* cubic SnRu(110) slab (space group P2₁3): r²SCAN specific surface energy 1.50 J m⁻²
* SrPtSi (space group P213), (211) surface: r²SCAN specific surface energy 1.18 J m⁻²
* tetragonal GaRhSc₂(110) slab (space group P4/mmm): r²SCAN specific surface energy 1.42 J m⁻²
* monoclinic Sr₂MgB₂O₆(112̄) slab (space group C2/m): r2SCAN+rVV10 specific surface energy 0.91 J m⁻²